DFT results

Q: What does r²SCAN+SOC give for ScAuCuGa (space group F-43m)?
A: The density of states within about 0.4 eV of the Fermi level is 0.332 states/eV per atom.

Task: estimate the r²SCAN+D3(BJ)-ATM result for ZrTiN2 (space group P4mm).
Answer: density of states within about 0.4 eV of the Fermi level 0.390 states/eV per atom

Task: estimate the r2SCAN meta-GGA result for MoCoGe (space group Pnma).
Answer: density of states within about 0.4 eV of the Fermi level 0.857 states/eV per atom

Task: estimate the r2SCAN meta-GGA result for InAu3Sn3 (space group R-3).
Answer: density of states within about 0.4 eV of the Fermi level 0.402 states/eV per atom

Q: What does DFT-LDA give for Ag substituting for Fe (Ag_Fe) (site 2 of 6) in MnFe9CoPt (space group P4mm) (1 in 18)?
A: The density of states within about 0.4 eV of the Fermi level is 1.182 states/eV per atom, the spin polarisation near the Fermi level is -11.34 % and the largest spin moment on one atom is 2.645 μB.

Task: estimate the r2SCAN meta-GGA result for a neutral Rh vacancy (V_Rh) (site 3 of 3) in Y4Rh3Pt (space group P4/mmm) (32-atom cell).
Answer: density of states within about 0.4 eV of the Fermi level 0.475 states/eV per atom

Q: What does HSE06 hybrid DFT give for a neutral vanadium-on-Ta antisite defect (site 2 of 2) in Ta4VN5 (space group P-6m2) (40-atom cell)?
A: The density of states within about 0.4 eV of the Fermi level is 0.043 states/eV per atom.

Task: estimate the MS-B86bl result for a neutral P vacancy (V_P) (site 2 of 3) in La2Rh3ZnP4 (space group P-4m2) (30-atom cell).
Answer: density of states within about 0.4 eV of the Fermi level 0.395 states/eV per atom

Task: estimate the r2SCAN meta-GGA result for a neutral Fe-on-Ge antisite defect (Fe_Ge) in Fe3Ge (space group Pm-3n) (32-atom cell).
Answer: density of states within about 0.4 eV of the Fermi level 0.511 states/eV per atom, spin polarisation near the Fermi level -28.08 %, net spin moment of the cell 66.46 μB and largest spin moment on one atom 2.952 μB

Q: What does r2SCAN meta-GGA give for TiWSi (space group Pnma)?
A: The density of states within about 0.4 eV of the Fermi level is 0.431 states/eV per atom.

Task: estimate the r2SCAN meta-GGA result for In substituting for Ag (In_Ag) in BaLa3Ag4 (space group P4/mmm) (1 in 16).
Answer: density of states within about 0.4 eV of the Fermi level 0.865 states/eV per atom

Q: What does HISS give for LaAg3Zn2 (space group P63/mmc)?
A: The density of states within about 0.4 eV of the Fermi level is 0.393 states/eV per atom.

Q: What does r²SCAN+rVV10+SOC give for UWC2 (space group Pnma)?
A: The density of states within about 0.4 eV of the Fermi level is 0.908 states/eV per atom.

Task: estimate the BEEF-vdW result for a neutral Ni vacancy (V_Ni) (site 1 of 2) in FePdNi6 (space group P-6m2) (24-atom cell).
Answer: density of states within about 0.4 eV of the Fermi level 1.192 states/eV per atom, spin polarisation near the Fermi level -64.59 % and largest spin moment on one atom 2.923 μB

Task: estimate the HSE06 hybrid DFT result for Pb substituting for Al (Pb_Al) (site 4 of 5) in La2AgAl7 (space group P4mm) (1 in 28).
Answer: density of states within about 0.4 eV of the Fermi level 0.315 states/eV per atom

Q: What does HSE12 give for Ir substituting for Pt (Ir_Pt) (11-fold site) in Pt5SnP (space group P4/mmm) (1 in 20)?
A: The density of states within about 0.4 eV of the Fermi level is 0.224 states/eV per atom.

Q: What does DFT (PBEsol) give for rhombohedral molybdenum diboride?
A: The density of states within about 0.4 eV of the Fermi level is 0.291 states/eV per atom.

Q: What does r²SCAN-L give for NiAu7 (space group Fm-3m) (remark: doubtful)?
A: The density of states within about 0.4 eV of the Fermi level is 0.490 states/eV per atom.

Q: What does DFT (PBEsol) give for Pt3Ag2 (space group P-3m1)?
A: The density of states within about 0.4 eV of the Fermi level is 0.833 states/eV per atom.

Q: What does DFT (PBEsol) give for Cl substituting for O (site 1 of 4) in Ba4Ru3O10 (space group Cmce) (1 in 20)?
A: The density of states within about 0.4 eV of the Fermi level is 0.512 states/eV per atom, the spin polarisation near the Fermi level is -9.23 %, the net spin moment of the cell is 2.655 μB and the largest spin moment on one atom is 0.549 μB.

Task: estimate the DFT (PBEsol) result for Sn substituting for Ti in gamma-TiAl (space group P4/mmm) (1 in 16).
Answer: density of states within about 0.4 eV of the Fermi level 0.825 states/eV per atom

Task: estimate the HSE12 result for C substituting for O in Sc6Al2O (space group Fm-3m) (1 in 4).
Answer: density of states within about 0.4 eV of the Fermi level 0.713 states/eV per atom

Q: What does r²SCAN+rVV10 give for RuPt2O6 (space group P-31m)?
A: The density of states within about 0.4 eV of the Fermi level is 0.302 states/eV per atom, the spin polarisation near the Fermi level is -90.85 % and the largest spin moment on one atom is 1.224 μB.

Task: estimate the HISS result for Sn substituting for As (next to 2 Hf and 4 La) in La4HfAs5 (space group I4) (1 in 15).
Answer: density of states within about 0.4 eV of the Fermi level 0.153 states/eV per atom

Task: estimate the r2SCAN meta-GGA result for a neutral U interstitial in U3Ru2NiAl3 (space group P31m) (27-atom cell).
Answer: density of states within about 0.4 eV of the Fermi level 1.078 states/eV per atom, spin polarisation near the Fermi level 39.11 %, net spin moment of the cell 22.25 μB and largest spin moment on one atom 2.210 μB

Q: What does DFT-LDA give for Sn substituting for Mo (Sn_Mo) in molybdenum phosphide (MoP) (space group P3m1) (1 in 18)?
A: The density of states within about 0.4 eV of the Fermi level is 0.448 states/eV per atom.

Task: estimate the DFT-LDA result for B substituting for N in Ni3ZnN (space group Pm-3m) (1 in 8).
Answer: density of states within about 0.4 eV of the Fermi level 0.737 states/eV per atom

Task: estimate the DFT (PBEsol) result for Ir substituting for Cu (Ir_Cu) (site 1 of 2) in Cu3Nb2O8 (space group P-1) (1 in 6) (remark: not the ground state; doubtful: the moment doesn't fit the electron count, so bands are partly filled on this k-mesh).
Answer: density of states within about 0.4 eV of the Fermi level 0.395 states/eV per atom, spin polarisation near the Fermi level -41.14 %, net spin moment of the cell 3.837 μB and largest spin moment on one atom 0.547 μB

Task: estimate the rMS-RPBEl result for Sc8Te3Se (space group Amm2).
Answer: density of states within about 0.4 eV of the Fermi level 0.844 states/eV per atom

Q: What does HSE06 hybrid DFT give for a neutral Ta vacancy (V_Ta) in TaPt6Ga (space group P4/mmm) (32-atom cell)?
A: The density of states within about 0.4 eV of the Fermi level is 0.430 states/eV per atom.

Task: estimate the HSE06 hybrid DFT result for a neutral interstitial H atom (H_i) in Sr2Rh4CuSb3 (space group P-4m2) (30-atom cell).
Answer: density of states within about 0.4 eV of the Fermi level 0.478 states/eV per atom

Q: What does DFT (PBEsol) give for Y substituting for La (Y_La) in La3Pt4 (space group R-3) (1 in 12)?
A: The density of states within about 0.4 eV of the Fermi level is 0.483 states/eV per atom.